Computed values

Formula	Symmetry	Case	Method	Enthalpy of formation [eV atom⁻¹]
Ti4Cs2O9	C2/m	-	hybrid DFT (HSE06)	-2.96
CdAg2GeTe3Se	Cm	-	HSE06+D3	-0.20
BeY4Br5	C2/m	-	r²SCAN+rVV10	-1.49
HfBi2	Pnnm	-	r²SCAN+rVV10	-0.20
Al36MgN36	P3m1	ISPIN = 1	DFT (r2SCAN)	-1.47
Ru3Ta2Pu	P-3m1	-	DFT (r2SCAN)	-0.24
TcRu11O48	P1	-	r²SCAN+rVV10	-0.70
Ruddlesden–Popper TiNdNaO4	P4/nmm	-	DFT (r2SCAN)	-3.22